Simulation summary

Crystal; Space group; Method; C44 [GPa]
SiC (carborundum); R-3m, #166; PET-OMat-S (machine-learned potential); 136.3